DFT results

HSE06 ΔSCF predicts that an O atom (bonded to 2 Si at 1.61 to 1.64 Å with an angle of 158°; 2.2 Å from the defect's centre; at the Si0.75Ge0.25/SiO2 interface at the channel's lower face) at a Si dangling bond (backed by two Ge and one O) with added S (charge -1; 0.9 Å into the amorphous SiO2 from the Si0.75Ge0.25/SiO2 interface at the channel's lower face) in a stack of HfO₂/SiO₂/Si₀.₇₅Ge₀.₂₅(001) (channel strained to Si) (remark: atoms' shifts narrowly missed their lab check; one small model of the interface; the alloy is an ordered stand-in) has an O 1s binding energy shift with respect to the same atom without the defect of -0.59 eV.
r²SCAN ΔSCF on r²SCAN+rVV10 geometries predicts that an O atom (bonded to 3 Ta of the surface; one of 4 alike) of reacted RuO4 (split into Ru (on Ta) and 4 × O (on Ta)) on bare θ-TaN(0001), ending in Ta (coverage = 1.12/nm2) (remark: not checked against measurements; the surface is metastable, as it has a lower form; other products may be lower) has a ΔBE(O 1s) vs. O bonded to Ru in RuO₄(g) (adsorbate-free surface work function Φ added) of -3.71 eV, an O 1s BE shift, initial-state part (adsorbate-free surface WF added, reference: O bonded to Ru in gas-phase RuO₄) of -1.23 eV and an O 1s BE shift due to final-state effects, referenced to O bound to Ru in RuO₄ vapor (WF of the adsorbate-free surface added to the BE) of -2.48 eV.
HSE06 ΔSCF gives an O atom (bonded to 1 Si at 1.60 Å and 1 Ga at 1.84 Å with an angle of 129°; 2.9 Å from the defect's centre; 1.0 Å into the amorphous SiO2 from the interface) at an N vacancy (charge -1; 0.6 Å into the GaN from the interface) in a stack of SiO2 on GaN(1-100) (remark: atoms' shifts narrowly missed their lab check; one small model of the interface) a ΔEB(O 1s) referenced to the average line position inside the a-SiO₂ layer without the defect of -2.18 eV.
LAK ΔSCF on r²SCAN geometries gives an O atom (of a hydroxyl; neighbours Zn at 2.05 Å (which has 4 O), Zn at 2.12 Å (4 O), In at 2.25 Å (6 O); H at 0.971 Å; 0.97 Å from the defect) at interstitial H (charge +1; as a hydroxyl; nearest metals Zn at 2.4 Å, Zn at 2.5 Å, In at 2.7 Å, In at 2.7 Å and Zn at 3.0 Å) in amorphous In-Zn oxide (In:Zn = 1:2) (remark: a learned potential made the glass; without the cell's charged background, about 0.2 eV higher per unit of positive charge) an O 1s binding energy relative to the average for oxygen in the defect-free film of 2.24 eV.
r²SCAN ΔSCF predicts that an O atom (neighbours Ga at 1.87 Å (which has 4 O), Ga at 1.93 Å (5 O), Zn at 1.94 Å (4 O); 2.36 Å from the defect) at interstitial H (charge -1; as H on metal; nearest metals Ga at 1.5 Å, Zn at 2.2 Å, Ga at 2.7 Å, Ga at 3.2 Å and Zn at 3.7 Å) in amorphous Ga-Zn oxide (Ga:Zn = 2:1) (remark: not checked against measurements; a learned potential made the glass; usually not the lowest form at this charge; without the cell's charged background, about 0.2 eV higher per unit of positive charge) has an O 1s binding energy relative to the average for oxygen in the defect-free film of -0.50 eV.
r²SCAN ΔSCF on HSE06 geometries predicts that an O atom (bonded to 2 Ga at 1.78 to 1.95 Å and 1 Al at 1.94 Å; 3.9 Å from the defect's centre; 0.8 Å into the amorphous InGaZnO4 from the interface) at an O vacancy with added 2 H (charge +2; 1.7 Å into the amorphous InGaZnO4 from the interface) in a stack of a-Al₂O₃-coated a-InGaZnO₄ (remark: atoms' shifts narrowly missed their lab check; one small model of the interface) has a ΔEB(O 1s) referenced to the average line position inside the a-InGaZnO₄ layer without the defect of 0.66 eV.
PBEsol ΔSCF on HSE06 geometries gives an O atom (bonded to 1 H at 1.02 Å and 3 In at 2.17 to 2.26 Å; bonded to the added H; 3.4 Å into the amorphous In2O3 from the interface) at an O vacancy with added 2 H (charge +4; 5.2 Å into the amorphous In2O3 from the interface) in a stack of a-HfO₂-coated a-In₂O₃ (remark: atoms' shifts narrowly missed their lab check; one small model of the interface; includes a wider rearrangement of the stack; an unsure alignment; the passivant doesn't stay bonded at the defect) an O 1s binding energy shift with respect to the same atom without the defect of 1.88 eV, an initial-state part of the defect-induced O 1s BE shift (same atom, with vs. without the defect) of 1.33 eV and a ΔEB^final(O 1s), screening term only, vs. the same atom without the defect of 0.55 eV.
HSE06 ΔSCF on r²SCAN geometries gives an O atom (neighbours In at 2.08 Å (which has 5 O), In at 2.12 Å (5 O), In at 2.15 Å (6 O); 3.88 Å from the defect) at an O vacancy (charge 0; the missing O was bonded to 3 In; nearest metals In at 1.6 Å, In at 1.7 Å, In at 2.0 Å and In at 3.8 Å) in amorphous indium zinc oxide with an atomic In:Zn ratio of 5:1 (remark: not checked against measurements; a learned potential made the glass) an O 1s binding energy relative to the average for oxygen in the defect-free film of -0.75 eV.
r²SCAN ΔSCF on HSE06 geometries gives an O atom (bonded to 2 Si at 1.60 to 1.63 Å with an angle of 158°; 4.6 Å from the defect's centre; 1.3 Å into the amorphous SiO2 from the interface) at an O vacancy with added F (charge +1; 5.7 Å into the amorphous SiO2 from the interface) in a stack of a-SiO₂-coated a-InGaZnO₄ (remark: atoms' shifts narrowly missed their lab check; one small model of the interface; includes this model's interface dipole) a ΔEB(O 1s) referenced to the average line position inside the a-InGaZnO₄ layer without the defect of 1.64 eV.
r²SCAN ΔSCF on r²SCAN+rVV10 geometries predicts that an O atom (bonded to 2 H, and to 2 Hf of the surface; donating an H bond to O) of intact adsorbed H2O on bare monoclinic HfO2(001) (coverage 0.95 per nm²) (remark: not checked against measurements; the surface is metastable, as it has a lower form; at best metastable, as a reacted form is lower) has an O 1s CLS relative to O coordinated to 2 H in an isolated H₂O molecule of 0.03 eV, an initial-state term of ΔEB(O 1s) relative to O attached to 2 H in H₂O gas of 2.69 eV and an O 1s final-state shift (screening part only) vs. O bonded to 2 H in H₂O(g) of -2.66 eV.
LAK ΔSCF on r²SCAN geometries predicts that the O atom (of those within 4 Å) whose 1s level changes most at an O vacancy (charge +2) in amorphous indium zinc oxide with an atomic In:Zn ratio of 1:5 (remark: not checked against measurements; a learned potential made the glass; without the cell's charged background, about 0.2 eV higher per unit of positive charge; some sites aren't minima in HSE06; some sites include a lasting rearrangement of the glass) has an O 1s ⟨ΔEb⟩ over 25 sites (zero at the mean O binding energy of the film without defects) of 0.35 eV, a XPS binding-energy shift of O 1s from the oxygen average in the defect-free film (lowest value among 25 sites) of -0.68 eV, a XPS binding-energy shift of O 1s from the oxygen average in the defect-free film (highest value among 25 sites) of 0.90 eV, a chemical shift of the O 1s binding energy with respect to its average in the defect-free film, averaged over the 3 O atoms bound to 2 In and 2 Zn of 0.16 eV, a chemical shift of the O 1s binding energy with respect to its average in the defect-free film, averaged over the 11 O atoms bound to 1 In and 3 Zn of 0.36 eV and an O 1s ⟨ΔEb⟩ over the 9 sites with bonds to 4 Zn (zero at the mean O binding energy of the film without defects) of 0.37 eV.
HSE06 ΔSCF on r²SCAN geometries gives an O atom (neighbours Ga at 1.84 Å (which has 4 O), Ga at 1.88 Å (5 O), Ga at 1.93 Å (5 O)) in amorphous multicomponent oxide with In, Ga and Zn cations in a mole ratio of 1:4:1 (sample 8, generated by quenching, no defect introduced) (remark: not checked against measurements; a learned potential made the glass) an O 1s binding energy relative to the average for oxygen in the defect-free film of 0.16 eV.
LAK ΔSCF on r²SCAN geometries gives an O atom (of a hydroxyl; neighbours Zn at 2.03 Å (which has 4 O), In at 2.17 Å (6 O), In at 2.40 Å (6 O); H at 1.000 Å; 1.0 Å from the defect) at two interstitial H from a split H2 (charge 0; as one H on metal and a hydroxyl; the metals nearest to either H are Zn at 1.6 Å, Zn at 2.4 Å, In at 2.5 Å, Zn at 2.6 Å and In at 2.7 Å) in amorphous indium zinc oxide with an atomic In:Zn ratio of 2:1 (remark: a learned potential made the glass) an O 1s binding energy relative to the average for oxygen in the defect-free film of 1.86 eV.
PBEsol ΔSCF on r²SCAN+rVV10 geometries gives an O atom (bonded to C; one of 2 alike) of intact adsorbed tricarbonyl(1,3-cyclohexadiene)ruthenium on hydroxylated (1̄11) face of monoclinic-phase ZrO₂ bearing 4.5 bridging OH groups per square nanometer (coverage = 0.75/nm2) (remark: not checked against measurements) a core-level O 1s binding-energy shift (relative to O bonded to C in gaseous Ru(chd)(CO)3) of -0.40 eV.
PBEsol ΔSCF on r²SCAN+rVV10 geometries predicts that a surface O atom (bonded to 4 La; 1.1 Å below the adsorbate-free surface's top heavy atom) beside reacted EtSH (split into C2H5S (on La) and H (on O)) on clean hexagonal La₂O₃(0001) (coverage = 0.83/nm2) (remark: its lab check passed, but had no case like this; the substrate's O line converged slowly; other products may be lower; a little less sure, as it converged slowly) has a XPS chemical shift of O 1s from the substrate component of -0.25 eV.
HSE06 ΔSCF on r²SCAN+rVV10 geometries predicts that an O atom (bonded to As and Ga of the surface) of adsorbed atomic O on pristine In₀.₅Ga₀.₅As (110) facet (coverage = 0.69/nm2) (remark: not checked against measurements; the alloy is an ordered stand-in; a bond of the surface opens) has an O 1s CLS relative to O coordinated to 2 H in an isolated H₂O molecule of -5.27 eV.
r²SCAN ΔSCF on HSE06 geometries gives an added O atom (bonded to 3 Al at 1.76 to 1.86 Å; 3.4 Å into the amorphous Al2O3 from the interface) at interstitial O (charge -2; 3.4 Å into the amorphous Al2O3 from the interface) in a stack of orthorhombic-phase (100) Hf₀.₅Zr₀.₅O₂ on top of a-Al₂O₃ (remark: atoms' shifts narrowly missed their lab check; one small model of the interface; the alloy is an ordered stand-in; includes a wider rearrangement of the stack; a lower structure may be missing; includes this model's interface dipole) a ΔBE O 1s vs. the mean reference line in pristine orthorhombic Hf₀.₅Zr₀.₅O₂ of -0.32 eV.
r²SCAN ΔSCF predicts that an O atom (neighbours Ga at 1.82 Å (which has 4 O), Ga at 1.93 Å (5 O), In at 2.19 Å (5 O), Zn at 2.31 Å (5 O); 2.58 Å from the defect) at an O vacancy (charge +2; the missing O was bonded to 2 In, 1 Ga and 1 Zn; nearest metals In at 2.3 Å, Zn at 2.3 Å, In at 2.9 Å, Ga at 2.9 Å and Ga at 3.4 Å) in amorphous multicomponent oxide with In, Ga and Zn cations in a mole ratio of 2:3:1 (remark: not checked against measurements; a learned potential made the glass; without the cell's charged background, about 0.2 eV higher per unit of positive charge) has an O 1s binding energy relative to the average for oxygen in the defect-free film of -0.04 eV.
HSE06 ΔSCF gives an O atom (bonded to 2 Hf at 1.92 to 1.97 Å with an angle of 109°; 3.2 Å from the defect's centre; 0.3 Å into the monoclinic HfO2 from the interface) at an O vacancy (charge -2; 3.5 Å into the monoclinic HfO2 from the interface) in a stack of monoclinic HfO₂(001) slab supported on non-crystalline SiO₂ (remark: atoms' shifts narrowly missed their lab check; one small model of the interface) a ΔEB(O 1s) relative to the average inside defect-free monoclinic HfO₂ of -1.88 eV.
HSE06 ΔSCF on r²SCAN geometries predicts that an O atom (neighbours Ga at 1.86 Å (which has 4 O), Ga at 1.88 Å (4 O), Zn at 1.90 Å (3 O); 2.85 Å from the defect) at an O vacancy (charge +2; the missing O was bonded to 1 In, 1 Ga and 2 Zn; nearest metals Ga at 2.5 Å, In at 2.6 Å, Zn at 2.6 Å, Zn at 3.4 Å and Ga at 3.5 Å) in amorphous multicomponent oxide with In, Ga and Zn cations in a mole ratio of 1:2:1 (remark: not checked against measurements; a learned potential made the glass; without the cell's charged background, about 0.2 eV higher per unit of positive charge) has an O 1s binding energy relative to the average for oxygen in the defect-free film of 1.06 eV.
PBEsol ΔSCF on r²SCAN+rVV10 geometries gives an O atom (in C5HF6O2; bonded to C, and to Cu of the surface; one of 2 alike) of reacted hexafluoroacetylacetone (enol) (split into C5HF6O2 (on Cu) and H (on O)) on pristine Cu₂O (111) facet (coverage = 0.81/nm2) (remark: not checked against measurements; another termination may be more stable; the surface is metastable, as it has a lower form; includes a rearrangement of the slab; other products may be lower; less sure, as electrons probably drifted into a level that the hole pulls down) an O 1s binding energy shift with respect to O bonded to C in Hhfac vapor of -1.56 eV.
r²SCAN ΔSCF on HSE06+D3(BJ) geometries gives an O atom (bonded to 1 O at 1.46 Å and 2 Hf at 2.25 to 2.26 Å; 0.0 Å from the defect's centre; 1.5 Å into the amorphous HfO2 from the interface) at an O dangling bond (backed by three Hf) (charge +1; 1.5 Å into the amorphous HfO2 from the interface) in a stack of a-HfO₂ on monolayer MoS₂ (remark: atoms' shifts narrowly missed their lab check; one small model of the interface; the defect has rebonded away from its first site) an O 1s binding energy shift with respect to the same atom without the defect of 1.27 eV.
LAK ΔSCF on r²SCAN geometries gives an O atom (neighbours Zn at 1.95 Å (which has 4 O), Zn at 1.95 Å (4 O), In at 2.08 Å (6 O), In at 2.53 Å (5 O); 2.95 Å from the defect) at an O vacancy holding one H (charge -1; as H on metal; the missing O was bonded to 1 In and 2 Zn; nearest metals Zn at 1.7 Å, Zn at 1.9 Å, In at 2.1 Å, Zn at 3.3 Å and Zn at 3.5 Å) in amorphous indium zinc oxide with an atomic In:Zn ratio of 1:1 (remark: not checked against measurements; a learned potential made the glass; it may ionize in a larger cell; metals trap two of the electrons, and in HSE06 such forms are almost never as stable as charge +1; without the cell's charged background, about 0.2 eV higher per unit of positive charge) an O 1s binding energy relative to the average for oxygen in the defect-free film of 0.00 eV.
HSE06 ΔSCF on r²SCAN geometries gives an O atom (neighbours In at 2.11 Å (which has 6 O), In at 2.14 Å (5 O), In at 2.15 Å (6 O), In at 2.25 Å (6 O)) in am-In₂O₃ (sample 6, generated by quenching, no defect introduced) (remark: not checked against measurements; a learned potential made the glass) an O 1s binding energy relative to the average for oxygen in the defect-free film of 0.44 eV.
PBEsol ΔSCF on r²SCAN geometries predicts that an iridium interstitial defect in quartz (silicon dioxide) [P3₂21, No. 154] (charge +3, atom: O with 2 Si at 1.71 to 1.72 Å and 1 Ir at 2.14 Å, 2.1 Å from the defect) (remark: such values missed their lab check; less sure, as charge may have moved towards the hole) has an O 1s core-level shift relative to the perfect crystal of 3.67 eV.
r²SCAN ΔSCF on r²SCAN+rVV10 geometries gives an O atom (in C4H10O3P; bonded to H and P) of reacted BuPO3H2 (split into C4H10O3P (on Ti) and H (on Ti)) on pristine TiN (100) facet (coverage = 0.56/nm2) (remark: not checked against measurements; other products may be lower; the hole is probably overscreened in this small cell) a core-level O 1s binding-energy shift (relative to O bonded to H and P in gaseous BuPO3H2, after adding the adsorbate-free surface's work function) of -4.26 eV and a final-state (screening) part of the O 1s shift (relative to O bonded to H and P in gaseous BuPO3H2, after adding the adsorbate-free surface's work function) of -2.53 eV.
HSE06 ΔSCF on r²SCAN+rVV10 geometries gives an O atom (in C5H7O2, which has no bond to the surface; bonded to C; accepting 3 H bonds from N; one of 2 alike) of reacted acetylacetone (enol) (split into C5H7O2 (with no bond to the surface) and H (on N)) on NH₂- and NH-covered beta-phase Si₃N₄(101̄0) (4.5 and 4.5 per nm², respectively) (coverage = 0.76/nm2) (remark: not checked against measurements; other products may be lower) an O 1s XPS chemical shift from O bound to C in gas-phase acetylacetone (Hacac) of -2.41 eV.
PBEsol ΔSCF on HSE06 geometries predicts that an O atom (bonded to 2 Si at 1.62 to 1.63 Å with an angle of 132°; 2.6 Å from the defect's centre; 2.2 Å into the amorphous SiO2 from the SiO2/HfO2 interface nearest the channel's upper face) at an O vacancy (charge 0; 1.0 Å into the amorphous SiO2 from the SiO2/HfO2 interface nearest the channel's upper face) in a stack of HfO₂ on SiO₂/Si(110) (remark: atoms' shifts narrowly missed their lab check; one small model of the interface) has an O 1s CLS vs. the average BE in the interior of the defect-free a-SiO₂ layer atop the channel of -0.10 eV, an O 1s shift, initial-state part, relative to the mean line inside the defect-free amorphous SiO₂ on the upper face of the channel of 0.09 eV and an O 1s shift, final-state (screening) part, relative to the mean line inside the defect-free amorphous SiO₂ on the upper face of the channel of -0.19 eV.
LAK ΔSCF on r²SCAN geometries gives an O atom (neighbours Zn at 1.88 Å (which has 3 O), Zn at 2.05 Å (5 O), In at 2.07 Å (4 O); H at 2.26 Å; 2.26 Å from the defect) at an O vacancy with one H 3.8 Å away (charge -1; as H on metal; the missing O was bonded to 1 Ga and 2 Zn; the metals nearest to the vacant site are In at 1.6 Å, In at 1.8 Å, Zn at 1.9 Å, Zn at 3.5 Å and In at 3.6 Å) in amorphous multicomponent oxide with In, Ga and Zn cations in a mole ratio of 5:1:3 (remark: not checked against measurements; a learned potential made the glass; it may ionize in a larger cell; metals trap two of the electrons, and in HSE06 such forms are almost never as stable as charge +1; without the cell's charged background, about 0.2 eV higher per unit of positive charge) an O 1s binding energy relative to the average for oxygen in the defect-free film of -1.54 eV.
LAK ΔSCF on r²SCAN geometries gives an O atom (bonded to 1 Hf at 1.98 Å and 1 Zr at 1.99 Å with an angle of 153°; 2.8 Å from the defect's centre; 4.2 Å into the orthorhombic Hf0.5Zr0.5O2 from the electrode's outer plane that the polarization points away from) at N on O's site (1.8 Å into the orthorhombic Hf0.5Zr0.5O2 from the electrode's outer plane that the polarization points away from) in a stack of W(001)/Hf₀.₅Zr₀.₅O₂/W(001) heterostructure with Hf₀.₅Zr₀.₅O₂ in the orthorhombic phase (remark: atoms' shifts narrowly missed their lab check; one small model of the interface; the shift's zero is unsure by a few tenths of an eV) an O 1s CLS referenced to the mean line 3 to 5.5 Å from the electrode in the orthorhombic Hf₀.₅Zr₀.₅O₂ without the defect of -0.91 eV.
r²SCAN ΔSCF gives an O atom (of a hydroxyl; neighbours Ga at 1.92 Å (which has 4 O), Ga at 1.95 Å (4 O); H at 0.974 Å; 0.97 Å from the defect) at an O vacancy holding two H (charge +2; as one H on metal and a hydroxyl; the missing O was bonded to 2 Ga and 1 Zn; nearest metals Ga at 1.9 Å, Ga at 1.9 Å, Ga at 3.5 Å, Zn at 3.8 Å and Ga at 3.8 Å) in amorphous gallium zinc oxide with an atomic Ga:Zn ratio of 1:1 (remark: a learned potential made the glass; includes a lasting rearrangement of the glass; without the cell's charged background, about 0.2 eV higher per unit of positive charge) an O 1s binding energy relative to the average for oxygen in the defect-free film of 1.88 eV.
LAK ΔSCF on r²SCAN geometries gives an O atom (neighbours Ga at 1.89 Å (which has 4 O), Ga at 1.91 Å (4 O), Ga at 2.01 Å (5 O); 1.68 Å from the defect) at an O vacancy (charge +2; the missing O was bonded to 3 Ga; nearest metals Ga at 1.6 Å, Ga at 2.0 Å, Ga at 2.1 Å, Ga at 3.6 Å and Ga at 3.6 Å) in am-Ga₂O₃ (remark: not checked against measurements; a learned potential made the glass; includes a lasting rearrangement of the glass; without the cell's charged background, about 0.2 eV higher per unit of positive charge) an O 1s binding energy relative to the average for oxygen in the defect-free film of 0.10 eV.